Computed values

With DFT (r2SCAN), we obtain for diffusion of the Si vacancy along the coincidence interface of tetragonal MoSi2(110) with β-Si3N4(0001) (3:1 heterointerface supercell, azimuthal angle 29.9°, misfit strain of 3.1% and 2.8% accommodated in Si3N4) (remark: this method missed its lab check; an idealized interface) a migration barrier in the easiest direction minus the bulk's, plus the segregation energy of 0.46 eV.